Compound	Space group	Case	Method	Result	lab value
Hf4SeS	P-6m2	zirconium-for-hafnium substitution (Zr_Hf) (3-fold site), 1-in-16 replacement	r²SCAN	cell length a 3.413 angstrom; unit cell dimension c 12.00 angstrom; mean distance between the dopant and its 3 nearest neighbours 2.654 angstrom; relative change in volume per atom 0.329 %	-
BSe	-	aluminum-for-boron substitution (Al_B) in a sheet, 1-in-32 replacement	r²SCAN	cell length a 3.260 angstrom; distance between the outermost atomic planes 3.833 angstrom; mean nearest-neighbor distance d_NN of the dopant site 2.039 angstrom; relative change in area per atom 1.037 %	-
Cs2PdHgBr6	I4/mmm	S substituting for Br (next to 1 Pd), 1 in 24	HSE06	cell length a 7.988 angstrom; unit cell dimension c 11.48 angstrom; mean nearest-neighbor distance d_NN of the dopant site 2.213 angstrom; relative change in volume per atom -0.162 %	-
AlB2-type ZrB2	P6/mmm	Co substituting for Zr, 1 in 8	r²SCAN	cell length a 3.136 angstrom; unit cell dimension c 3.551 angstrom; mean distance between the dopant and its 12 nearest neighbours 2.515 angstrom; relative change in volume per atom -2.001 %	-
AlHf3N	Cmcm	-	r²SCAN	cell length a 3.310 angstrom; length of lattice vector b 11.34 angstrom; unit cell dimension c 8.855 angstrom; mass density 11.52 g/cm^3; average distance from each atom to its closest neighbor 2.364 angstrom; mean Hf–neighbor distance (2 nearest neighbors) 2.247 angstrom	AlHf3N (phase not stated): density 11.2 g/cm³ (ceramic)
FeBaP	P4/nmm	-	PBEsol	cell length a 3.802 angstrom; unit cell dimension c 9.837 angstrom	-
In2Si2O7	C2/m	Nb substituting for In, 1 in 6	r²SCAN	cell length a 6.660 angstrom; length of lattice vector b 8.704 angstrom; unit cell dimension c 4.676 angstrom; mean distance between the dopant and its 6 nearest neighbours 2.149 angstrom; relative change in volume per atom -0.059 %	-
Al3Ga5N4P4	R3m	carbon-for-nitrogen substitution (C_N) (site 2 of 4), 1-in-12 replacement	r²SCAN	cell length a 3.496 angstrom; unit cell dimension c 70.25 angstrom; mean distance between the dopant and its 4 nearest neighbours 2.040 angstrom; relative change in volume per atom 0.312 %	-
Sr2Fe2OSe2F2	I4/mmm	-	PBEsol	cell length a 4.012 angstrom; unit cell dimension c 18.56 angstrom; mass density 5.545 g/cm^3; average distance from each atom to its closest neighbor 2.353 angstrom; closest atom–atom distance 2.006 angstrom	-
SnPd5	R32	-	r²SCAN	cell length a 4.839 angstrom; unit cell dimension c 13.88 angstrom; mass density 11.52 g/cm^3; average distance from each atom to its closest neighbor 2.790 angstrom; mean Pd–neighbor distance (12 nearest neighbors) 2.807 angstrom	-
Hf2Ge	I4/mcm	chromium-for-hafnium substitution (Cr_Hf), 1-in-16 replacement	r²SCAN	cell length a 6.564 angstrom; unit cell dimension c 5.286 angstrom; mean distance between the dopant and its 15 nearest neighbours 3.183 angstrom; relative change in volume per atom -1.091 %	-
Ta2SrBa3O9	P-3m1	rubidium-for-barium substitution (Rb_Ba) (12-fold site), 11.1% Rb doping	r²SCAN	cell length a 6.000 angstrom; unit cell dimension c 7.438 angstrom; mean distance between the dopant and its 12 nearest neighbours 3.069 angstrom; relative change in volume per atom -0.494 %	-
MoTiHf2N2	Amm2	boron-for-nitrogen substitution (B_N) (next to 4 Hf, 1 Mo and 1 Ti), 1-in-8 replacement	r²SCAN	cell length a 3.188 angstrom; length of lattice vector b 7.526 angstrom; unit cell dimension c 6.971 angstrom; mean distance between the dopant and its 6 nearest neighbours 2.238 angstrom; relative change in volume per atom 1.617 %	-
InGaN2	Pc	As substituting for N (site 3 of 4), 1 in 16	r²SCAN	cell length a 6.550 angstrom; length of lattice vector b 5.845 angstrom; unit cell dimension c 6.505 angstrom; mean distance between the dopant and its 4 nearest neighbours 2.397 angstrom; relative change in volume per atom 4.302 %	-
Cu5RuTi6	P4mm	-	r²SCAN	cell length a 3.117 angstrom; unit cell dimension c 17.55 angstrom	-
RhRu3	P63/mmc	manganese-for-ruthenium substitution (Mn_Ru), 1-in-18 replacement	r²SCAN	cell length a 5.403 angstrom; unit cell dimension c 4.280 angstrom; mean distance between the dopant and its 12 nearest neighbours 2.679 angstrom; relative change in volume per atom -0.018 %	-
Zn5Ir2La5	-	(100) film, around 12 Å in thickness, indices relative to the ordered structure's axes	PBEsol	cell length a 4.392 angstrom; length of lattice vector b 11.31 angstrom; average distance from each atom to its closest neighbor 2.679 angstrom; distance between the outermost atomic planes 10.54 angstrom	-
ZnHg7Te8	Pm	-	r²SCAN	cell length a 7.990 angstrom; length of lattice vector b 4.600 angstrom; unit cell dimension c 15.29 angstrom	-
Hg4SSe2Te	Pmm2	Zn substituting for Hg (next to 2 Se and 2 Te), 1 in 16	r²SCAN	cell length a 4.374 angstrom; length of lattice vector b 8.728 angstrom; unit cell dimension c 6.185 angstrom; mean distance between the dopant and its 4 nearest neighbours 2.556 angstrom; relative change in volume per atom -1.488 %	-
CdCu2GeSe2Te2	C2	gallium-for-germanium substitution (Ga_Ge), 1-in-4 replacement	r²SCAN	cell length a 12.96 angstrom; length of lattice vector b 5.969 angstrom; unit cell dimension c 5.952 angstrom; mean distance between the dopant and its 4 nearest neighbours 2.524 angstrom; relative change in volume per atom -0.200 %	-
PdRuV6	Pm-3	-	r²SCAN	cell length a 4.760 angstrom	-
CaGe3S4	Pm	-	rVV10	cell length a 4.080 angstrom; length of lattice vector b 3.890 angstrom; unit cell dimension c 11.32 angstrom; conventional unit cell angle β 91.54 °	-
Pd7Te	Fm-3m	Pt substituting for Pd (next to 10 Pd and 2 Te), 3.57% Pt	r²SCAN	cell length a 7.948 angstrom; mean distance between the dopant and its 12 nearest neighbours 2.812 angstrom; relative change in volume per atom 0.042 %	-
wurtzite AlAs	P63mc	-	HSE06	cell length a 4.010 angstrom; unit cell dimension c 6.588 angstrom; mass density 3.689 g/cm^3; average distance from each atom to its closest neighbor 2.458 angstrom; mean Al–neighbor distance (4 nearest neighbors) 2.461 angstrom	AlAs (zincblende, F-43m): density 3.76 g/cm³